Simulation summary

We ran rev-vdW-DF2 on Mg3Au4Zn(110) surface (P4/mmm) (9.2 Å thick film) and found that its work function is 4.53 eV.

When LaZnSi(11-20) surface (P6_3/mmc) (6.3 Å thick film) is calculated with r²SCAN+rVV10, the work function is 3.73 eV.

We ran GGA-PBEsol on NbPtGe(001) surface (Pnma) (11.2 Å thick film) and found that its work function is 4.51 eV.

We ran r²SCAN on LuAg4(100) surface (I4/m) (9.9 Å thick film) and found that its work function is 4.08 eV.

When YZr5In6(001) surface (Immm) (20.0 Å thick film) is calculated with r²SCAN, the work function is 3.92 eV.

When Hf3ZrBi2P2(11-20) surface (P3m1) (7.6 Å thick film) is calculated with HSEsol, the work function is 4.12 eV.

We ran optB88-vdW on a (001) surface slab of LaRuIn4 (slab thickness of about 15 Å, surface indexed in the ordered cell) and found that its work function is 3.54 eV.

When a (110) surface slab of IrRhZnSn (roughly 9 Å in thickness, outermost Ir sites occupied by Ru) is calculated with r²SCAN, the work function is 4.71 eV.

When MnFePtNi3(110) surface (P4mm) (7.4 Å thick film) is calculated with SOGGA, the work function is 4.74 eV.

We ran r²SCAN on SrYPt2P2(11-20) surface (P-3m1) (6.1 Å thick film) and found that its work function is 3.98 eV.

We ran r²SCAN on a (110) surface slab of Zr3Se (roughly 8 Å in thickness, outermost Zr sites occupied by Sn) and found that its work function is 4.29 eV.

When the (001) surface of ScZr4N4 (I4/m) (6.8 Å film) is calculated with r²SCAN+SOC, the work function is 2.41 eV.